Y₆CSe₅ (010) surface (#12), thickness t = 17.8 Å / LDA (remark: doubtful: it includes the strain energy of another functional's geometry) / surface energy σ 1.03 J/m2
SrScCuTe₃ (110) surface (#63), thickness t = 4.0 Å / PBEsol / surface energy σ 0.60 J/m2
Mg₆CuZn (100) surface (#139), thickness t = 8.8 Å / HSE06 (remark: doubtful: it includes the strain energy of another functional's geometry) / surface energy σ 0.78 J/m2
Ca₂Ag (100) surface (#139), thickness t = 9.2 Å / PBEsol / surface energy σ 0.78 J/m2
Pt₂NiZn (100) surface (#139), thickness t = 3.9 Å / PBEsol / surface energy σ 2.08 J/m2
ZrSi2-type hafnium digermanide (100) surface, thickness t = 7.6 Å / PBEsol / surface energy σ 1.78 J/m2
FePd₃ (112̄0) surface (#166), thickness t = 6.8 Å / SevenNet-l3i5 (machine-learned potential) / surface energy σ 1.26 J/m2
Ir₃Ni (110) surface (#123), thickness t = 3.8 Å / r²SCAN+rVV10 / surface energy σ 3.44 J/m2
Ba₄InO (001) surface (#88), thickness t = 18.0 Å / mBEEF (remark: doubtful: it includes the strain energy of another functional's geometry) / surface energy σ 0.31 J/m2
Ti₆Ni₂N (100) surface (#12), thickness t = 20.1 Å / PET-OMat-S (machine-learned potential) / surface energy σ 2.18 J/m2
Tl₂MnGeCl₆ (101̄0) surface (#148), thickness t = 8.3 Å / LDA (remark: not the ground state; doubtful: it includes the strain energy of another functional's geometry) / surface energy σ 0.26 J/m2
yttrium indium oxide (YInO₃) (#62), (100) surface plane, thickness t = 5.8 Å / PBEsol / surface energy σ 1.28 J/m2
Nb₂CN (112̄0) surface (#187), thickness t = 4.5 Å / PET-MAD-S 1.6 (machine-learned potential) / surface energy σ 3.10 J/m2
Sc4RhInGa2 (R-3m), (11-20) surface, 11.8 Å film / HSE06 (remark: doubtful: it includes the strain energy of another functional's geometry) / surface energy σ 1.08 J/m2
Ag₂Cu₇Al₃ (010) surface (#44), thickness t = 11.1 Å / HISS (remark: doubtful: it includes the strain energy of another functional's geometry) / surface energy σ 1.62 J/m2
ZrPd₂Zn₂ (100) surface (#127), thickness t = 11.0 Å / rev-vdW-DF2 (remark: doubtful: it includes the strain energy of another functional's geometry) / surface energy σ 1.79 J/m2
YSc₂S₃ (101̄0) surface (#164), thickness t = 9.6 Å / SevenNet-0 (machine-learned potential) / surface energy σ 0.95 J/m2
Ba₂Ag (101) surface (#139), thickness t = 11.7 Å / r²SCAN+rVV10 (remark: doubtful: it includes the strain energy of another functional's geometry) / surface energy σ 0.63 J/m2
FeCo2Al3 (P4/mmm), (101) surface, 5.4 Å film / PET-OMat-S (machine-learned potential) / surface energy σ 2.40 J/m2
Rb (I4/mmm), (001) surface, 10.7 Å film / HISS (remark: doubtful: it includes the strain energy of another functional's geometry) / surface energy σ 0.09 J/m2
Na₃LaCl₆ (112̄0) surface (#148), thickness t = 10.5 Å / PBEsol / surface energy σ 0.28 J/m2
ScIrSn (101̄0) surface (#189), thickness t = 6.5 Å / PBEsol / surface energy σ 1.71 J/m2
ScHf₃Pt₂ (010) surface (#26), thickness t = 8.1 Å / PET-OMat-S (machine-learned potential) / surface energy σ 1.71 J/m2
MnFe (112̄0) surface (#166), thickness t = 6.1 Å / MACE-MPA-0 (machine-learned potential) / surface energy σ 2.94 J/m2
MnFe4 (R-3m), (0001) surface, 12.1 Å film / r2SCAN / surface energy σ 2.88 J/m2
Ba₂Fe₂OSe₂F₂ (100) surface (#139), thickness t = 6.2 Å / HSE06 (remark: doubtful: it includes the strain energy of another functional's geometry) / surface energy σ 0.91 J/m2
Zr₂TaGe₂ (100) surface (#127), thickness t = 6.9 Å / HSE06 (remark: doubtful: it includes the strain energy of another functional's geometry) / surface energy σ 2.57 J/m2
Nb₂VSi₂ (101) surface (#127), thickness t = 12.4 Å / rev-vdW-DF2 (remark: doubtful: it includes the strain energy of another functional's geometry) / surface energy σ 2.68 J/m2
Ba₃O (110) surface (#67), thickness t = 9.0 Å / PBEsol / surface energy σ 0.37 J/m2
FeCr₂Se₄ (010) surface (#12), thickness t = 3.6 Å / MACE-MPA-0 (machine-learned potential) (remark: doubtful) / surface energy σ 0.33 J/m2
PtPdAgB (112̄0) surface (#160), thickness t = 7.7 Å / PBEsol / surface energy σ 1.59 J/m2
La₅In₃ (101) surface (#140), thickness t = 5.5 Å / PET-MAD-S 1.6 (machine-learned potential) / surface energy σ 0.83 J/m2